Computed values

GeSSe [C2]; DFT-r2SCAN; mean distance from the Ge site to its 6 nearest neighbours 2.492 Å